An In atom (neighbours O at 2.10, 2.15, 2.18, 2.23, 2.24 and 2.34 Å; nearest metal Ga at 2.98 Å; 4.17 Å from the defect) at interstitial H (charge 0; as H on metal; nearest metals Zn at 1.7 Å, In at 1.9 Å, Ga at 2.8 Å, Zn at 2.8 Å and In at 2.9 Å) in amorphous form of InGaZnO4 was studied in HSE06 on r2SCAN geometries (remark: a learned potential made the glass; the structure isn't a minimum in HSE06; this method's Ga and In couplings were 30 to 70% too small in two measured radicals; the isotropic part lacks core polarization; this form is never the stable one in HSE06), where its isotropic ¹¹⁵In HFCC equals -37.5 MHz, its ¹¹⁵In hyperfine coupling tensor principal component (smallest in magnitude) equals -36.6 MHz, its ¹¹⁵In hyperfine interaction along the principal axis of second-strongest coupling equals -37.7 MHz and its principal value of A(¹¹⁵In) with the largest magnitude equals -38.3 MHz.